Computed values

Ta₂Ti (Fd-3m), at the lattice parameters of HfTa₂; MACE-MPA-0 (machine-learned potential); frequency of the lowest Γ-point optical mode (negative values denote imaginary frequencies): 44.19 cm^-1
Zn5S2Se2Te (I-4m2); PET-OMat-S (machine-learned potential); frequency of the lowest Γ-point optical mode (negative values denote imaginary frequencies): 47.16 cm^-1
NbZrCN (P4/mmm), -1% [001] uniaxial strain; PBEsol; frequency of the lowest Γ-point optical mode (negative values denote imaginary frequencies): 205.1 cm^-1
ScMgSe₂I (I-4m2); PBEsol; frequency of the lowest Γ-point optical mode (negative values denote imaginary frequencies): 34.88 cm^-1
Mg₂GeSiN₄ (I-4), at 10 GPa; PBEsol; frequency of the lowest Γ-point optical mode (negative values denote imaginary frequencies): 272.6 cm^-1; relative permittivity εr (electronic contribution, averaged over directions): 4.663; n_avg (long-wavelength limit, mean over directions): 2.159; signed birefringence (nε − nω): 0.086
L10 FeNi; EAM (force field); frequency of the lowest Γ-point optical mode (negative values denote imaginary frequencies): 376.2 cm^-1
W₃NbSe₈ (P-6m2); rVV10; frequency of the lowest Γ-point optical mode (negative values denote imaginary frequencies): 13.99 cm^-1
Si3Ge5 (P-43m), -0.5% biaxial strain in the (001) plane; CHGNet 0.3.0 (machine-learned potential); frequency of the lowest Γ-point optical mode (negative values denote imaginary frequencies): 42.09 cm^-1
hexagonal-diamond germanium, -2.4% biaxial strain parallel to (10-10); LDA (remark: doubtful: the k-mesh, or the interpolation on it, may be too coarse); frequency of the lowest Γ-point optical mode (negative values denote imaginary frequencies): 39.34 cm^-1
ordered TiSi₀.₅Ge₀.₅ (Pmmm); LDA; frequency of the lowest Γ-point optical mode (negative values denote imaginary frequencies): 92.17 cm^-1
CuPt-type In₀.₅Ga₀.₅As; PBEsol; frequency of the lowest Γ-point optical mode (negative values denote imaginary frequencies): 45.81 cm^-1
SiGe₅ (I-4m2), at 4.5 GPa; PET-OMAD-S (machine-learned potential); frequency of the lowest Γ-point optical mode (negative values denote imaginary frequencies): 68.35 cm^-1
In₅CuSe₈ (F-43m); SevenNet-l3i5 (machine-learned potential); frequency of the lowest Γ-point optical mode (negative values denote imaginary frequencies): 27.49 cm^-1
Ba₂CsPBr₂ (P-6m2); LDA; frequency of the lowest Γ-point optical mode (negative values denote imaginary frequencies): 38.61 cm^-1
wurtzite lithium chloride; r2SCAN; frequency of the lowest Γ-point optical mode (negative values denote imaginary frequencies): 74.24 cm^-1
Ca₂SbCl (P3m1); PBEsol; frequency of the lowest Γ-point optical mode (negative values denote imaginary frequencies): 75.17 cm^-1; relative permittivity εr (electronic contribution, averaged over directions): 5.674; n_avg (long-wavelength limit, mean over directions): 2.382
PtZrSi (Pnma), +1.5% biaxial strain parallel to (001); PBEsol; frequency of the lowest Γ-point optical mode (negative values denote imaginary frequencies): 73.81 cm^-1
SnSiO4 (Cmmm), -2% biaxial strain in the (001) plane; PBEsol; frequency of the lowest Γ-point optical mode (negative values denote imaginary frequencies): 120.5 cm^-1; relative permittivity εr (electronic contribution, averaged over directions): 4.008
ordered Sn₀.₂₅Si₀.₇₅ (R3m), +1.5% [11-20] uniaxial strain; PBEsol; frequency of the lowest Γ-point optical mode (negative values denote imaginary frequencies): 72.11 cm^-1
In4Te2SeS (P3m1); PBE+D3(BJ); frequency of the lowest Γ-point optical mode (negative values denote imaginary frequencies): 20.09 cm^-1
La4Mn3NiSi4 (Pmm2); MACE-MPA-0 (machine-learned potential); frequency of the lowest Γ-point optical mode (negative values denote imaginary frequencies): 63.16 cm^-1
ScAlN2 (P4/mmm), +1.5% shear strain between [100] and [001]; PBEsol; frequency of the lowest Γ-point optical mode (negative values denote imaginary frequencies): 188.6 cm^-1
hexagonal zinc(II) sulfide; PBE; frequency of the lowest Γ-point optical mode (negative values denote imaginary frequencies): 67.01 cm^-1; relative permittivity εr (electronic contribution, averaged over directions): 5.845; n_avg (long-wavelength limit, mean over directions): 2.418; signed birefringence (nε − nω): 0.024 [measured: ZnS (phase not stated): electronic permittivity 5.1 (square of refractive index), refractive index 2.37 (mean index); ZnS (wurtzite, P63mc): size of the birefringence 0.02]
Co3Cu (P-6m2); EAM (force field); frequency of the lowest Γ-point optical mode (negative values denote imaginary frequencies): 88.38 cm^-1